Calculated properties

According to r2SCAN, YAg3PdO4 (R3, #146) has a ΔHf of -1.25 eV atom⁻¹.
According to r2SCAN, ZrSnGe (C2/m, #12) has a ΔHf of -0.51 eV atom⁻¹.
According to r2SCAN, MgMnScO4 (R3m) has a ΔHf of -2.96 eV atom⁻¹.
According to revTPSS, FeSi-type cobalt monosilicide has a ΔHf of -0.73 eV atom⁻¹. Experiment gives it a formation enthalpy of -100 kJ/mol, or -0.52 eV/atom (298 K).
According to r²SCAN+rVV10, FeSi3P5 (P1, #1) has a ΔHf of -0.18 eV atom⁻¹.
According to r²SCAN+rVV10, YMg3AsP2 (R3m, #160) has a ΔHf of -1.05 eV atom⁻¹.
At the r²SCAN+U level, In3WO6 (R3, #146) shows a ΔHf of -1.82 eV atom⁻¹.
At the r²SCAN+rVV10 level, SiSO4 (P1) shows a ΔHf of -2.04 eV atom⁻¹.
According to r2SCAN, NaY3Fe4Sn12 (Pm-3n) has a ΔHf of -0.20 eV atom⁻¹.
According to r2SCAN, Li2B3ON3 (Pm, #6) has a ΔHf of -1.50 eV atom⁻¹.
According to r2SCAN, Ti2VCN2 (I4/mmm) has a ΔHf of -1.47 eV atom⁻¹.
According to r2SCAN, Co4Ni4Pd (I4/mmm) has a ΔHf of 0.02 eV atom⁻¹.
At the r²SCAN+rVV10 level, Ir2B (Pmmn, #59) (without spin polarization) shows a ΔHf of -0.18 eV atom⁻¹.
According to r2SCAN, Sr3WTe5 (I-4, #82) has a ΔHf of -1.14 eV atom⁻¹.
According to r²SCAN+U, RhVOF4 (Pc, #7) has a ΔHf of -2.35 eV atom⁻¹.
According to r2SCAN, CaSc2S4 (Pnma) has a ΔHf of -2.28 eV atom⁻¹.
At the r²SCAN+rVV10 level, YMo2N5 (C2, #5) shows a ΔHf of -0.99 eV atom⁻¹.
At the r2SCAN level, ZrMoGa3 (P6222) shows a ΔHf of -0.35 eV atom⁻¹.
According to r²SCAN+U, InAl2TiO6 (P6_3/m, #176) has a ΔHf of -2.96 eV atom⁻¹.
According to r2SCAN, Nb2Fe3Zn (P6_3/mmc, #194) has a ΔHf of -0.06 eV atom⁻¹.
According to r2SCAN, CoAg6Sn (P4/nmm, #129) has a ΔHf of 0.06 eV atom⁻¹.
According to r²SCAN+rVV10, Sc3TiMnP5 (P6_3/mmc, #194) has a ΔHf of -1.38 eV atom⁻¹.
At the r2SCAN level, HfTaN3 (Ibca, #73) shows a ΔHf of -1.58 eV atom⁻¹.
At the LAK level, K2Na3SiP3 (P2_1/c, #14) shows a ΔHf of -0.53 eV atom⁻¹.
At the r2SCAN level, Sc3O5 (P-6m2) shows a ΔHf of -3.32 eV atom⁻¹.
According to r2SCAN, CaBi2ZrS6 (C2/c) has a ΔHf of -1.23 eV atom⁻¹.
According to r2SCAN, Ca2GaSnN3 (P2_1/c, #14) has a ΔHf of -0.67 eV atom⁻¹.
At the r2SCAN level, MnNiSi2 (P21) shows a ΔHf of -0.39 eV atom⁻¹.
At the r²SCAN+rVV10 level, Ti2SnO5 (I4mm, #107) shows a ΔHf of -2.68 eV atom⁻¹.
According to r²SCAN+rVV10, FeScSe3 (P-1, #2) has a ΔHf of -1.14 eV atom⁻¹.
According to HSE06+D3, C26H26O2N10S14 (P-1) has a ΔHf of 0.04 eV atom⁻¹.
At the r²SCAN+U+rVV10 level, BaFe2O3(OH)2·7H2O (P-1, #2) shows a ΔHf of -1.30 eV atom⁻¹.